Calculated properties

r2SCAN+rVV10 with HSE06 band edges predicts that rhombohedral LaAlO3 (11-20) on top of InNbO4 (110) has a valence band offset ΔEv (positive if lower in InNbO4) of 0.810 eV and a conduction band offset ΔEc (positive if lower in InNbO4) of 1.18 eV.

HSE06 + spin-orbit coupling gives the ZnO/CdxZn1−xO (x = 0.25) interface on ZnO(10−10) (remark: this method failed a lab check: barrier for holes) a valence band offset ΔEv (positive if lower in Cd0.25Zn0.75O) of -0.0344 eV.

r2SCAN predicts that HfMoNiB2 in Imm2 has a crystal density of 10.60 g/cm^3, a decomposition energy (negative if stable) of 91 meV/atom, a cohesive energy (E_coh) of 6.42 eV atom⁻¹ and a density of states at the Fermi level of 0.47 per eV per atom.

r2SCAN+rVV10 with HSE06 band edges predicts that CaF2 (110) on top of Bi2SiO5 (110) has a valence band offset ΔEv (positive if lower in Bi2SiO5) of -2.70 eV and a conduction band offset ΔEc (positive if lower in Bi2SiO5) of 3.05 eV.

r2SCAN+rVV10 predicts that IrP3 (110) with a Ge (110) overlayer, lattice match 2 has a W_sep of 2.23 J/m2, a shortest interatomic distance across the interface of 2.34 Å and an interface dipole Δ of 0.125 eV.

r2SCAN+rVV10 with HSE06 band edges gives R-3m NaErS2(10-14) on Fm-3m LiF(100) (remark: 4f levels left out) a valence band offset ΔEv (positive if lower in LiF) of 4.85 eV and a conduction band offset ΔEc (positive if lower in LiF) of -3.86 eV.

r2SCAN+rVV10 gives LaSeF (10-10) with a tetragonal ZrO2 (001) overlayer a W_sep of 1.09 J/m2, a shortest interatomic distance across the interface of 2.02 Å and an interface dipole Δ of 0.585 eV.

r2SCAN+rVV10 predicts that SbI3 (0001) with a MgCl2 (0001) overlayer has a W_sep of 0.159 J/m2, a shortest interatomic distance across the interface of 3.72 Å and an interface dipole Δ of -0.0191 eV.

r2SCAN+rVV10 predicts that K2SO4 (001) with a MgF2 (100) overlayer has a W_sep of 0.443 J/m2, a shortest interatomic distance across the interface of 2.06 Å and an interface dipole Δ of 2.70 eV.

r2SCAN+rVV10 gives ScAlO3 (100) with a KI (110) overlayer a W_sep of 0.869 J/m2, a shortest interatomic distance across the interface of 2.68 Å and an interface dipole Δ of -0.879 eV.

r2SCAN gives the CrMo/a-HfO2 interface (remark: a learned potential made the glass; this method failed a lab check: effective work function on HfO₂) an EWF of 3.87 eV.

r2SCAN+rVV10 with HSE06 band edges predicts that single-layer HfS2 supported on RhTe2 (remark: this method failed a lab check: a barrier's change between two contacts, against spectra) has an electron Schottky barrier of 0.348 eV and a hole Schottky barrier of 1.70 eV.

derived from HSE06 and from an estimate of the branch point (r2SCAN+rVV10) gives SrCdAsF in P4/nmm a shifted charge neutrality level (CNL) above the VBM of 0.02 eV.

r2SCAN+rVV10 with HSE06 band edges predicts that P63mc AlN(10-10) on P63/m Si3N4(11-20) has a valence band offset ΔEv (positive if lower in Si3N4) of 0.485 eV and a conduction band offset ΔEc (positive if lower in Si3N4) of 0.339 eV.

r2SCAN+rVV10 gives P42/mnm GeO2(110) on F-43m SiC(110) a W_sep of 1.07 J/m2, a shortest interatomic distance across the interface of 1.75 Å and an interface dipole Δ of 0.714 eV.

r2SCAN+rVV10 with HSE06 band edges predicts that hexagonal MoS2 (0001) on top of Cu3NbS4 (110) has a valence band offset ΔEv (positive if lower in Cu3NbS4) of -0.323 eV and a conduction band offset ΔEc (positive if lower in Cu3NbS4) of -1.46 eV.

r2SCAN+rVV10 predicts that LaCrO3 (001) with a cubic ZnS (110) overlayer has a W_sep of 1.24 J/m2, a shortest interatomic distance across the interface of 2.01 Å and an interface dipole Δ of 1.23 eV.

r2SCAN+rVV10 gives Hf2N2S (0001) with a HfS2 (0001) overlayer a W_sep of 0.557 J/m2, a shortest interatomic distance across the interface of 2.97 Å and an interface dipole Δ of -0.456 eV.

r2SCAN+rVV10 gives CeO2 (111) with a Ti (0001) overlayer (remark: this method failed a lab check: work of separation) a W_sep of 3.74 J/m2.

r2SCAN+rVV10 with HSE06 band edges predicts that a Ni3Se2 (01-12) contact to B6P (10-11) (remark: this method failed a lab check: a barrier's change between two metals on one substrate) has an electron Schottky barrier of 1.55 eV and a hole Schottky barrier of 1.65 eV.

r2SCAN+rVV10 gives Fm-3m NaCl(100) on F-43m ZnS(100), fit 2 a W_sep of 0.508 J/m2, a shortest interatomic distance across the interface of 2.66 Å and an interface dipole Δ of -1.26 eV.

r2SCAN+rVV10 with HSE06 band edges predicts that F-43m AlAs(110) on P-4m2 AlInAs2(112) [zincblende (110)] has a valence band offset ΔEv (positive if lower in AlInAs2) of -0.507 eV and a conduction band offset ΔEc (positive if lower in AlInAs2) of 0.0745 eV.

r2SCAN+rVV10 gives CaS (100) with a ZrAl3 (001) overlayer a shortest interatomic distance across the interface of 2.69 Å and an interface dipole Δ of 1.33 eV.

r2SCAN+rVV10 predicts that P63/mmc Mg(0001) on Pm-3m KTaO3(110) has a shortest interatomic distance across the interface of 2.02 Å and an interface dipole Δ of -0.0292 eV.

r2SCAN+rVV10 predicts that Fm-3m TiN(100) on Fm-3m Ir2P(100), fit 2 has a W_sep of 3.42 J/m2, a shortest interatomic distance across the interface of 2.17 Å and a contact potential difference Φ(TiN) − Φ(Ir2P) of -2.23 eV.

r2SCAN+rVV10 with HSE06 band edges predicts that BaSnO3 (100) on top of MgSb2O6 (001), lattice match 2 has a valence band offset ΔEv (positive if lower in MgSb2O6) of 0.318 eV and a conduction band offset ΔEc (positive if lower in MgSb2O6) of -0.370 eV.

r2SCAN+rVV10 with HSE06 band edges gives a MgAg (110) contact to CdF2 (111) (remark: this method failed a lab check: a barrier's change between two metals on one substrate) an electron Schottky barrier of 0.177 eV and a hole Schottky barrier of 5.05 eV.

r2SCAN+rVV10 predicts that Zr5Al3C (0001) with a WN (0001) overlayer, lattice match 3 has a W_sep of 4.89 J/m2, a shortest interatomic distance across the interface of 2.57 Å and a contact potential difference Φ(WN) − Φ(Zr5Al3C) of 1.20 eV.

r2SCAN gives the Ti3W/a-Al2O3 interface (remark: a learned potential made the glass) a work function Φ of the detached electrode of 3.53 eV and an unrelaxed W_sep of 3.78 J/m2.

r2SCAN+rVV10 with HSE06 band edges gives Ba3MgNb2O9 (0001) on top of Ba5Nb4O15 (0001) a valence band offset ΔEv (positive if lower in Ba5Nb4O15) of 1.10 eV and a conduction band offset ΔEc (positive if lower in Ba5Nb4O15) of 1.26 eV.

r2SCAN+rVV10 with HSE06 band edges gives KNbO3 (010) on top of PbZrO3 (001) a valence band offset ΔEv (positive if lower in PbZrO3) of -2.66 eV and a conduction band offset ΔEc (positive if lower in PbZrO3) of -2.90 eV.

r2SCAN predicts that GaAlTeO6 in P42nm has an elastic shear modulus of 130 GPa and a Young's modulus (Y) of 325 GPa.